Simulation summary

amorphous InGaZnO4 of low density (5.53 g/cm³), nearest metal to an H on metal at an O vacancy holding one H (charge +1) by r²SCAN ΔSCF (remark: not checked against measurements; a learned potential made the glass; without the cell's charged background, about 0.2 eV higher per unit of positive charge; some sites aren't minima in HSE06; some sites include a lasting rearrangement of the glass) -> average In 3d binding energy shift for 6 sites occupied by In, with respect to the In average in the defect-free film 0.25 eV, In 3d binding energy minus its mean value in the defect-free film (minimum over 6 In sites) -0.11 eV, In 3d BE shift vs. the defect-free film's In mean (highest of 6 sites occupied by In) 0.57 eV